Calculated properties

formula, space group, case, theory, remark, result, experiment
Hg₂Zn₂S₃Te, P4mm, -, HSE, -, calculated energy band gap 0.00 eV, -
CBrN, Pmmn, -, r2SCAN+D3(BJ)-ATM, -, calculated direct band gap 5.486 eV, -
MgAu₂Ga, Fm-3m, -, PET-OMat-S (machine-learned potential), without LO-TO splitting, highest Γ-point phonon frequency 213 cm^-1, -
Pb₂Zn₂SSe₃, P3m1, -, HSE, -, electron effective mass m* 0.42 m_e, -
Ca₅In, C2/m, -, GGA-PBEsol, without LO-TO splitting, highest Γ-point phonon frequency 169 cm^-1, -
Ta₃O₈, Pmma, +1.5% [010] uniaxial strain, HSEsol, -, calculated energy band gap 0.00 eV, -
Sc₄Au₃Zn, P4/mmm, -, optB88-vdW, -, average volume per atom 19.0 Å³ per atom, -
ScRhSnAl₄, P4/mmm, -, HSE, -, electronic density of states near the Fermi level (within about 0.2 eV) 0.251 states/eV per atom; modulus of rigidity (Hill average) 53.19 GPa; aggregate Young's modulus Y (VRH) 136.4 GPa; C11 213.6 GPa; C12 45.12 GPa; C13 54.41 GPa, -
Mn₃Fe₃PtCo, P4mm, -, PET-OMat-S (machine-learned potential), -, modulus of rigidity (Hill average) 76.95 GPa; aggregate Young's modulus Y (VRH) 183.1 GPa; C11 144.2 GPa; C12 67.52 GPa; C13 74.17 GPa; C33 169.5 GPa, -
Ta6WMo, I4/mmm, +0.5% biaxial strain in the (110) plane, GGA-PBEsol, -, calculated energy band gap 0.00 eV, -
HfTi₂PdNi₃P₄, Pm, at 4 GPa, HSE, -, calculated energy band gap 0.00 eV, -
Cu4Al2InBS8, C2, -, GGA-PBEsol, -, average volume per atom 17.6 Å³ per atom, -
NiCu₃Al, I4mm, -, AM05, -, electronic density of states near the Fermi level (within about 0.2 eV) 0.437 states/eV per atom, -
Mo₂S₃, P2₁/m, +2.25% biaxial strain parallel to (001), PET-MAD-S 1.6 (machine-learned potential), -, E_strain 7.490 meV per atom; mean in-plane stress (negative in compression) 3.127 GPa, -
Cu2BiInSe4, I-42m, -, GGA-PBEsol, -, enthalpy of formation -0.26 eV atom⁻¹, -
Hf₂Co₂Cu, P4/mbm, in the unit cell of Hf₂Co₂Au, r²SCAN, -, electronic density of states near the Fermi level (within about 0.2 eV) 0.929 states/eV per atom; modulus of rigidity (Hill average) 40.25 GPa; aggregate Young's modulus Y (VRH) 109.8 GPa; C11 161.7 GPa; C12 101.9 GPa; C13 130.1 GPa, -
CsLaCdTe3, Cmcm, +0.75% uniaxial strain along [100], B3LYP, -, calculated direct band gap 2.864 eV, -
La₃RuSn, Pm-3m, -, SCAN, -, average volume per atom 31.7 Å³ per atom, -
ferroelectric LiTaO₃, R3c, -, G0W0+BSE, -, electron–hole binding energy of the lowest direct excitonic state 0.528 eV; index of refraction n at a wavelength of 589 nm accounting for electron-hole attraction 2.287, "refractive index 2.18 (at 633 nm, zero field)"
YbCl2, P-3m1, -, HSE06+D3, doubtful: two programs disagree under rVV10; 4f levels left out, calculated direct band gap 6.895 eV; orientationally averaged effective hole mass (harmonic average) 1.474 m_e, -
HfTa2W8, C2/m, -, PET-OMat-S (machine-learned potential), -, average volume per atom 16.8 Å³ per atom, -
LiVRhTl, F-43m, -, EV93, -, orientationally averaged effective hole mass (harmonic average) 0.337 m_e, -
PbSnTe2, P-1, P-1 order, PET-OMat-S (machine-learned potential), doubtful: it includes the strain energy of another functional's geometry, energy difference ΔE with respect to the Amm2 ordered configuration -0.973 meV per atom, -
FePtF₆, P-31c, FM, r²SCAN, -, average volume per atom 12.4 Å³ per atom, -
Ge₂SnS₂Te, P-3m1, -, r²SCAN, -, enthalpy of formation -0.16 eV atom⁻¹, -
SrPdZnAs2, I-4m2, -, PET-MAD-S 1.6 (machine-learned potential), -, min. optical phonon freq. at Γ (imag. as negative) 34.58 cm^-1, -
Ir₂Rh₄Al₃Cd₃, Pmmm, in the unit cell of Ir₂Rh₄Al₃Ga₃, HSE03+SOC, -, calculated energy band gap 0.00 eV, -
Ti₅Mo₄, P-3m1, -, r²SCAN, -, electronic density of states near the Fermi level (within about 0.2 eV) 1.084 states/eV per atom, -
Be₂SnPbSb₄, I-4, -, HSE, -, electronic density of states near the Fermi level (within about 0.2 eV) 0.023 states/eV per atom, -
C₄H₁₂Br₄FeAs, F-43m, at 1 GPa, HSE06+D3, -, orientationally averaged effective hole mass (harmonic average) 1.012 m_e; largest local magnetic moment (spin contribution) 3.939 μ_B, -
PbHgTe₂, Amm2, at 4 GPa, LDA, -, electronic density of states near the Fermi level (within about 0.2 eV) 0.448 states/eV per atom; Fermi velocity averaged over the Fermi surface 4.746 10⁵ m/s, -
Ta₂Co₃NiSi₄, P-4m2, in the unit cell of Hf₂Co₃NiSi₄, vdW-DF-cx, -, net magnetization 0.07 μB/atom, -